Computed values

- diamond-cubic germanium (Fd-3m, #227), antimony–vacancy pair (E center), at the measured lattice, charge -2, spin 1/2, about Cs symmetry, nucleus: Ge with 4 Ge at 2.46 to 2.52 Å, 4.46 Å from the atom with the most spin, mean of 2 alike: HSE06 (remark: probably depends on the cell's size; the isotropic part lacks core polarization) ⁷³Ge A-tensor principal component with the smallest absolute value -4.02 MHz, intermediate-magnitude principal value of the ⁷³Ge hyperfine tensor -4.07 MHz, largest-magnitude principal value of the ⁷³Ge hyperfine tensor -6.45 MHz